| formula | space group | theory | result |
|---|---|---|---|
| B2CS | I-42d | the study of doping limits (r²SCAN, against HSE06's band edges) | E_C − E_F at the n-type doping limit 0.27 eV; p-type doping limit relative to the valence band maximum -0.30 eV |
| Ba3SbBO3 | P6_3/mmc | the study of doping limits (r²SCAN+rVV10, against HSE06's band edges) | E_C − E_F at the n-type doping limit -0.29 eV |
| Na8Bi7SbO24 | R3 | the study of doping limits (r²SCAN, against HSE06's band edges) | E_C − E_F at the n-type doping limit -1.11 eV |
| In2GaAlAs4 | Pc | the study of doping limits (r²SCAN, against HSE06's band edges) | E_C − E_F at the n-type doping limit -0.59 eV; p-type doping limit relative to the valence band maximum -0.65 eV |
| B3AsP2 | Cmc2_1 | the study of doping limits (r²SCAN, against HSE06's band edges) | E_C − E_F at the n-type doping limit -0.21 eV; p-type doping limit relative to the valence band maximum -1.19 eV |
| Hf(CN2)2 (hafnium carbodiimide) | Pbcn | the study of doping limits (r²SCAN, against HSE06's band edges) | E_C − E_F at the n-type doping limit 0.38 eV |
| Li2ZnGeS4 | Pc | the study of doping limits (r²SCAN, against HSE06's band edges) | E_C − E_F at the n-type doping limit 1.33 eV; p-type doping limit relative to the valence band maximum 0.92 eV; higher of the two doping limits, each measured into the gap from its band edge 1.33 eV |
| AgCuIn2Te2Se2 | C2 | the study of doping limits (r²SCAN+rVV10, against HSE06's band edges) | E_C − E_F at the n-type doping limit 0.09 eV; p-type doping limit relative to the valence band maximum -0.09 eV |
| Al17P18H3 | Cm | the study of doping limits (r²SCAN, against HSE06's band edges) | E_C − E_F at the n-type doping limit 0.74 eV; p-type doping limit relative to the valence band maximum 1.16 eV; lower of the two doping limits, each measured into the gap from its band edge 0.74 eV |
| pyrochlore bismuth stannate | Fd-3m | the study of doping limits (r²SCAN, against HSE06's band edges) | E_C − E_F at the n-type doping limit 1.05 eV |
| GaAl2Sb3 | Cc | the study of doping limits (r²SCAN+rVV10, against HSE06's band edges) | E_C − E_F at the n-type doping limit 0.16 eV; p-type doping limit relative to the valence band maximum -0.64 eV; lower of the two doping limits, each measured into the gap from its band edge -0.64 eV |
| Li2HoYTe4 | P2/m | the study of doping limits (r²SCAN+rVV10, against HSE06's band edges) | E_C − E_F at the n-type doping limit -0.71 eV |